Computed values

orthorhombic In4NSb3 (I222, no. 23) by MS-PBEl (remark: doubtful: the k-mesh, or the interpolation on it, may be too coarse) -> near-Fermi-level density of states (DOS, window half-width ≈ 0.2 eV) 0.465 states/eV per atom
tetragonal ordered In0.5Ga0.5Bi (I-42d, no. 122) by DFT (PBEsol) -> near-Fermi-level density of states (DOS, window half-width ≈ 0.2 eV) 0.082 states/eV per atom
tetragonal Ta2Ni2Au (P4/mbm, no. 127) by r2SCAN meta-GGA -> near-Fermi-level density of states (DOS, window half-width ≈ 0.2 eV) 0.837 states/eV per atom
γ-TiAl (P4/mmm, no. 123), +1.5% [110] uniaxial strain by DFT (PBEsol) -> near-Fermi-level density of states (DOS, window half-width ≈ 0.2 eV) 0.928 states/eV per atom, ⟨vF⟩ 3.604 10⁵ m/s, elastic strain energy 1.259 meV per atom, axial stress under uniaxial loading (tensile positive) 1.873 GPa
tetragonal V6MoFe (P4/mmm, no. 123), +2.4% biaxial strain parallel to (001) by vdW-DF-C09 -> near-Fermi-level density of states (DOS, window half-width ≈ 0.2 eV) 1.043 states/eV per atom
cubic VCd3 (Pm-3m, no. 221), in the unit cell of NbCd3 by LAK -> near-Fermi-level density of states (DOS, window half-width ≈ 0.2 eV) 0.647 states/eV per atom, ⟨vF⟩ 5.222 10⁵ m/s, near-EF spin polarization 28.11 %, maximum local spin moment 2.776 μB
trigonal VMo2 (P-3m1, no. 164) by HSE06 hybrid DFT -> near-Fermi-level density of states (DOS, window half-width ≈ 0.2 eV) 0.450 states/eV per atom, ⟨vF⟩ 7.401 10⁵ m/s
monoclinic K2Ag2CuPdS4 (Cm, no. 8) by r2SCAN+D3(BJ) (remark: doubtful: the cell's symmetry or starting geometry may have kept it from a lower structure) -> near-Fermi-level density of states (DOS, window half-width ≈ 0.2 eV) 0.279 states/eV per atom
TiNiCo2 (P4/mmm), at 5 GPa by DFT-LDA -> near-Fermi-level density of states (DOS, window half-width ≈ 0.2 eV) 1.208 states/eV per atom, ⟨vF⟩ 2.171 10⁵ m/s, near-EF spin polarization -8.89 %, maximum local spin moment 0.464 μB
hexagonal SrAg3Al2 (P6/mmm, no. 191), -3% [0001] uniaxial strain by HSE06 hybrid DFT -> near-Fermi-level density of states (DOS, window half-width ≈ 0.2 eV) 0.365 states/eV per atom, axial stress under uniaxial loading (tensile positive) -3.053 GPa
rhombohedral Ti3Nb3Pt2 (R32, no. 155) by PBEsol+SOC -> near-Fermi-level density of states (DOS, window half-width ≈ 0.2 eV) 0.675 states/eV per atom
orthorhombic Ag2InBi3 (Amm2, no. 38) by r2SCAN+rVV10 -> near-Fermi-level density of states (DOS, window half-width ≈ 0.2 eV) 0.393 states/eV per atom
ZrNi2Si2 (I4/mmm), +1% biaxial strain in the (100) plane by HSE06 hybrid DFT -> near-Fermi-level density of states (DOS, window half-width ≈ 0.2 eV) 0.369 states/eV per atom, elastic strain energy 2.618 meV per atom, average in-plane stress (tensile positive) 3.007 GPa
trigonal PdAuBi2 (P-3m1, no. 164), P = 2 GPa by DFT (PBEsol) -> near-Fermi-level density of states (DOS, window half-width ≈ 0.2 eV) 0.433 states/eV per atom, ⟨vF⟩ 7.436 10⁵ m/s, Voigt–Reuss–Hill shear modulus 25.11 GPa, Young's modulus E in the Hill approximation 69.81 GPa, C11 131.8 GPa, C12 101.5 GPa
orthorhombic Zr2Co3NiSi4 (C222, no. 21) by r2SCAN meta-GGA -> near-Fermi-level density of states (DOS, window half-width ≈ 0.2 eV) 0.429 states/eV per atom, near-EF spin polarization 3.02 %, maximum local spin moment 0.433 μB
orthorhombic TiNbMoCo (Imm2, no. 44) by r2SCAN+rVV10 -> near-Fermi-level density of states (DOS, window half-width ≈ 0.2 eV) 1.051 states/eV per atom, ⟨vF⟩ 3.089 10⁵ m/s
Dy2CuGa (P4/mmm) by LDA+U (remark: not the ground state) -> near-Fermi-level density of states (DOS, window half-width ≈ 0.2 eV) 0.856 states/eV per atom, ⟨vF⟩ 2.733 10⁵ m/s, near-EF spin polarization 11.62 %, maximum local spin moment 5.020 μB
CoPd (Pmma), at 20 GPa by r2SCAN-L -> near-Fermi-level density of states (DOS, window half-width ≈ 0.2 eV) 0.923 states/eV per atom, ⟨vF⟩ 3.105 10⁵ m/s, near-EF spin polarization -75.12 %, maximum local spin moment 1.902 μB; vs experimental value: CoPd (phase not stated) at ambient pressure: ordered moment 2 μB (for Co, neutron diffraction)
trigonal Lu3PBi2 (P-3m1, no. 164) by r2SCAN meta-GGA -> near-Fermi-level density of states (DOS, window half-width ≈ 0.2 eV) 0.184 states/eV per atom
tetragonal CoPt2Zn (P4mm, no. 99) by DFT-LDA -> near-Fermi-level density of states (DOS, window half-width ≈ 0.2 eV) 0.800 states/eV per atom, ⟨vF⟩ 3.622 10⁵ m/s, near-EF spin polarization -50.84 %, maximum local spin moment 1.492 μB, magnetocrystalline anisotropy per atom (positive favours an easy axis over an easy plane) 0.447 meV per atom, MAE density (easy axis if positive) 5.485 MJ/m³
hexagonal MgHf5 (P-62m, no. 189), in the unit cell of MgAg5 by DFT-LDA -> near-Fermi-level density of states (DOS, window half-width ≈ 0.2 eV) 0.792 states/eV per atom
tetragonal HfZr4Zn (P4/mmm, no. 123), +1.5% biaxial strain parallel to (100) by DFT (PBEsol) -> near-Fermi-level density of states (DOS, window half-width ≈ 0.2 eV) 1.206 states/eV per atom, elastic strain energy 4.166 meV per atom, average in-plane stress (tensile positive) 2.271 GPa
monoclinic NiNb2Se6 (C2/m, no. 12) by r2SCAN+rVV10 -> near-Fermi-level density of states (DOS, window half-width ≈ 0.2 eV) 0.196 states/eV per atom
hexagonal PtAl3 (P63/mmc, no. 194) by r2SCAN meta-GGA (remark: doubtful) -> near-Fermi-level density of states (DOS, window half-width ≈ 0.2 eV) 0.383 states/eV per atom